Computed values

[r2SCAN+rVV10] Sn2ZnS3 (space group I4/mmm): ΔHf = -0.55 eV/atom